Computed values

We ran r2SCAN on a dangling bond of Si3≡C• type near the Al2O3/4H-SiC(0001) interface (1.0 Å into the 4H-SiC from interface 2, the C face, (000-1), of 4H-SiC against Al2O3, total charge 0, reaction: C• + H2 → C-H + H) (remark: one path at one site in one model; an end point may not be fully relaxed; the same calculation in HSE06 missed its lab check) and found that its reaction energy from isolated reactants to isolated products is 0.51 eV.
When an O atom (in C12H9Co2O6; bonded to C, and to Ru of the surface; O-C 1.28 Å, O-surface Ru 2.11 Å) of reacted dicobalt hexacarbonyl tert-butylacetylene (split into C12H9Co2O6 (on O and Ru) and H (on Ru)) on Ru(0001) with a quarter monolayer of atomic oxygen adsorbed at hcp hollows in a (2×2) arrangement (coverage 0.57 per nm²) is calculated with PBEsol ΔSCF on r2SCAN+rVV10 geometries (remark: its lab check passed, but had no case like this; other products may be lower), the O 1s binding energy (referenced to the Fermi level, calibrated to one measured line) is 530.72 eV.
We ran PBEsol on Mo (bcc) sigma-5 (210)[001] symmetric tilt boundary containing Au (one solute atom per 0.89 nm²) (remark: only its sign in r2SCAN was checked against measurements) and found that its solute-induced change in the work of separation per solute atom in the Rice-Wang model, lowest-energy site on either fracture surface (negative = embrittling) is -1.26 eV.
When an O atom (neighbours Ga at 1.82 Å (which has 4 O), Ga at 1.86 Å (4 O), In at 2.23 Å (6 O)) in amorphous InGaO_x (In/Ga = 1/5) (defect-free, quenched sample 3) is calculated with HSE06 ΔSCF on r2SCAN geometries (remark: not checked against measurements; a learned potential made the glass), the O 1s XPS binding energy shift vs. the mean over O atoms in the defect-free film is 0.12 eV.
When a freestanding Hf0.5Zr0.5O2 membrane with (001) faces and 6 cation layers, derived from the polar oIII polymorph (Pca2_1) (polar axis c, Hf and Zr in alternate planes, 1×2 cell, with 2 × (OH⁻ added on the positive face and H⁺ added on the negative face), doped with 2 Sc for Hf and 1 O vacancy per 53 Å² cell, dopants in the outermost cation layer at the polarization's positive face) is calculated with r2SCAN+rVV10 (remark: not checked against measurements; includes a lasting rearrangement of the host; sensitive to the arrangement of H; the k-mesh can miss a band edge), the ionization energy (IE) of the surface toward which the polarization points is 6.95 eV, the VBM depth below the vacuum level of the negative polar face is 5.64 eV, the electron affinity χ of the positively poled surface is 2.98 eV, the Eea (negatively polarised face) is 1.68 eV and the computed energy band gap (counting any surface states) is 3.96 eV.
We ran r2SCAN with half a core hole on an O atom (neighbours Ga at 1.81 Å (which has 4 O), Ga at 1.90 Å (4 O), In at 2.13 Å (6 O); 3.4 Å from the defect) at an O vacancy (charge 0; the missing O was bonded to 1 In and 2 Ga; nearest metals In at 1.5 Å, Ga at 1.9 Å, In at 3.2 Å, Ga at 3.2 Å and Ga at 3.4 Å) in amorphous InGaO_x (In/Ga = 2/1) (1 eV broadening, energy scale calibrated to ZnO's measured peak) (remark: such values missed their lab check; a learned potential made the glass; includes a lasting rearrangement of the glass) and found that its oxygen K-edge photoabsorption onset (defined by σ reaching 0.25 Mb) is 532.81 eV, its E_centroid (O K-edge XAS, 528–548 eV) is 539.09 eV, its X-ray absorption peak energy Ep (O K edge, 1st of 3 peaks) is 535.1 eV, its O K-edge NEXAFS peak energy (2nd peak out of 3) is 538.2 eV and its O K-edge photoabsorption peak location (no. 3 of 3) is 543.6 eV.
When a Hf atom (in C9H24HfN3; bonded to 3 N, and to O of the surface) of the adsorbed product of the step O-H* + Hf(NEtMe)4 → O-Hf(NEtMe)3* + HNEtMe on hydroxylated (0001) surface of α-Al2O3 with OH coverages of 5.1 nm⁻² (terminal) and 5.1 nm⁻² (bridging) (coverage 0.73 per nm²) is calculated with r2SCAN on r2SCAN+rVV10 geometries (remark: the product may have lower forms), the net Bader charge of the hafnium atom in the ground state is 2.37 e, the net Bader charge of the core-ionized hafnium atom, core-hole charge included is 2.40 e and the Bader electrons gained by the adsorbate upon core-hole creation (overestimates the charge transfer) is 0.19.
When an O vacancy with 2 Al substituting for 2 adjacent Hf near the monoclinic HfO2(001)/amorphous SiO2 interface (0.2 Å into the monoclinic HfO2 from interface 1) is calculated with HSE06 (remark: one site in one model; this method missed its lab check), the isotropic 29Si hyperfine parameter at the most spin-polarized atom in charge state -1 is -1264.3 MHz.
We ran HSE06 (partly with r2SCAN force constants) + T-matrix and Boltzmann transport on an interstitial Cl atom in c-BP (charge +1, no free-carrier scattering, 1e20 defects/cm³) (remark: the same calculation in r2SCAN missed its lab check on dopants that give free carriers; from a small supercell, whose images affect the defect strongly) and found that its average rate of phonon scattering by defects at 1.5 THz is 0.089 ns⁻¹, its average rate of phonon scattering by defects at 2 THz is 0.40 ns⁻¹, its average rate of phonon scattering by defects at 3 THz is 140 ns⁻¹, its average rate of phonon scattering by defects at 4 THz is 6.9 ns⁻¹, its average rate of phonon scattering by defects at 6 THz is 100 ns⁻¹ and its average rate of phonon scattering by defects at 8 THz is 110 ns⁻¹.
When the reaction N2H4* → NH2NH* + H* on Rh(211) precovered with 2.8 CH2CHCH2 per nm² (1.07 nm² cell) is calculated with harmonic transition-state theory on rev-vdW-DF2 (remark: this method missed its lab check on clean surfaces' barriers; the layer rearranges into a higher form than its reference, and a lower one may exist), the log10 of the backward rate constant in site⁻¹ s⁻¹ at 300 °C and unit coverages is 5.5.
We ran r2SCAN+rVV10//rev-vdW-DF2 on the surface reaction CH2N(CH)CH2CH2N_ads → CHN(CH)CH2CH2N_ads + H_ads on CoSi2(110), Co/Si termination (remark: not checked against measurements) and found that its ΔE_rxn (species adsorbed separately) is 0.00 eV.
When Ni(s) formation from Ni(CH2CHCH2)2(g) and 12 H2O2(g) with 6 CO2(g), 5 H2(g) and 12 H2O(g) as by-products is calculated with rev-vdW-DF2 (remark: this method missed its lab check, putting depositions too far uphill), the electronic reaction energy ΔEr is -36.70 eV, the Gibbs free energy of reaction at 200 °C and 1 bar partial pressure of each gas is -43.66 eV, the Gibbs free energy of reaction at 300 °C and 1 bar partial pressure of each gas is -44.90 eV and the Gibbs free energy of reaction at 400 °C and 1 bar partial pressure of each gas is -46.11 eV.
We ran PBEsol on HSE06 geometries on a Ni atom occupying a Zr lattice site in baddeleyite (ZrO2) (charge +2, spin 1, about C1 symmetry, nucleus: O with 1 Ni at 1.86 Å and 2 Zr at 2.11 to 2.17 Å, 2.59 Å from the atom with the most spin) (remark: a lower, rearranged state exists) and found that its ¹⁷O hyperfine coupling (Axx + Ayy + Azz)/3 is -3.02 MHz, its anisotropic ¹⁷O hyperfine coupling constant b (A∥ = a + 2b) is -5.17 MHz, its oxygen-17 quadrupole coupling constant (QCC) is -6.87 MHz and its net spin within the atom's Voronoi cell is 0.059 electrons.
We ran HSE06 on C substituting for O, with H added, near the a-Al2O3/a-InGaZn4O7 interface (6.6 Å into the amorphous InGaZn4O7 from interface 1) (remark: one site in one model; includes a wider rearrangement of the stack; the passivant doesn't stay bonded at the defect; not checked against measurements) and found that its H dissociation energy to interstitial H 6.9 Å into a-InGaZn4O7, EF at the CBM of a-InGaZn4O7 is -0.18 eV.
We ran r2SCAN on an interstitial H atom neighboring an interstitial H atom in bixbyite Y2O3 (charge 0, C1 symmetry, local vibrational mode: the 6th highest of 6, a bend or wag of H across its bond to O) (remark: the structure may be metastable in r2SCAN) and found that its harmonic frequency ω is 772 cm^-1 and its ω_harm (¹⁶O→¹⁸O, one O at 0.98 Å from defect H) is 771 cm^-1.
We ran r2SCAN on an O atom (bonded to 1 In, 1 Ga and 2 Zn at 1.88 to 2.20 Å) in amorphous InGaZnO4 (cooled at 3 K/ps) (defect-free, quenched sample 6) (remark: such values missed their lab check; a learned potential made the glass) and found that its ¹⁷O QCC (C_Q) is 1.56 MHz and its quadrupolar asymmetry is 0.85.
We ran r2SCAN on HSE06 geometries on a N-on-B antisite defect neighboring a B-on-N antisite defect in h-BN (at the measured lattice, charge +1, spin 1/2, about Cs symmetry, nucleus: B with 3 N at 1.44 to 1.54 Å, 1.54 Å from the atom with the most spin) (remark: in a test radical the isotropic part was over 25% off the all-electron value) and found that its a_iso(¹¹B) is -13.4 MHz and its axial part b of the boron-11 hyperfine tensor (where A∥ = a + 2b) is 1.54 MHz.
When the etch step NF3(g) → F (on 1 Zn) + NF2 (on 1 S) (NF3 breaking its N-F bond) on clean zb ZnS(110) slab (1.22 nm² cell) is calculated with RPBE//r2SCAN+rVV10 (remark: not checked against measurements), the pre-reaction adsorption energy, negative for a bound state is 0.22 eV and the product energy with respect to the separated reactants is 0.30 eV.
We ran LC-ωPBE-D3(BJ)/SMD//B3LYP-D4 with no outer waters on the aqueous conversion of [Ba(NH3)(H2O)8]²⁺ (capped square antiprismatic, singlet) to [Ba(NH3)(H2O)7]²⁺ (dodecahedral, singlet) (balanced by liquid water) (remark: not checked against measurements) and found that its standard free energy change ΔG° at 25 °C is -9.9 kJ mol⁻¹.
We ran r2SCAN+rVV10 on rescaled r2SCAN geometries on H trapped at a vacancy of Ta in Ta4N5 (space group I4/m) (H next to 1 N) (remark: not checked against measurements) and found that its vacancy trapping energy of interstitial hydrogen neglecting zero-point energy (positive when trapping is favorable) is 1.18 eV and its vacancy trap binding energy for the hydrogen interstitial (attraction positive, r2SCAN ZPVE included) is 1.19 eV.
We ran r2SCAN + T-matrix and Boltzmann transport on W on Ge's site in rutile GeO2 (space group P42/mnm) (charge +1, 1 unpaired electron, no free-carrier scattering, 1e20 defects/cm³) (remark: this method missed its lab check on dopants that give free carriers; leaves out scattering by the defect's spin or reorientation) and found that its average defect scattering rate of 1.5 THz phonons from mass contrast alone is 0.46 ns⁻¹, its average defect scattering rate of 2 THz phonons from mass contrast alone is 1.8 ns⁻¹, its average defect scattering rate of 3 THz phonons from mass contrast alone is 22 ns⁻¹, its average defect scattering rate of 4 THz phonons from mass contrast alone is 130 ns⁻¹, its average defect scattering rate of 6 THz phonons from mass contrast alone is 46 ns⁻¹ and its average defect scattering rate of 8 THz phonons from mass contrast alone is 31 ns⁻¹.
When the reaction NH3* + I* → NH2* + HI* on Al/Cu-terminated η2-CuAl(001) (axes b < c < a) is calculated with optB88-vdW//rev-vdW-DF2 (remark: not checked against measurements), the ΔE_rxn (species adsorbed separately) is 1.34 eV.
When an ordered monolayer of the phosphonic acid C12H24F3O3P (R-PO(OH)2 → RPO3H* + ½ H2, R = 12,12,12-trifluorododecyl) on bare NiAl(110) is calculated with optB88-vdW on rev-vdW-DF2 geometries (remark: not checked against measurements; a small difference, which magnifies errors), the differential reaction energy per molecule from 2.89 to 3.46 molecules/nm² (negative = favorable) is -3.6 eV and the differential reaction energy per molecule from 3.46 to 4.33 molecules/nm² (negative = favorable) is -4.3 eV.
We ran r2SCAN+rVV10 on the etch step (*O)3Si(SH) + H2O(g) → (*O)2Si(OH)(SH) + *OH (H2O breaking the Si-O back bond) on SiO2(101) surface in the α-cristobalite phase with a silanol number of 4.9 OH/nm² (single silanols) (1.63 nm² cell) (remark: not checked against measurements) and found that its pre-reaction adsorption energy (negative = favorable) is -0.75 eV.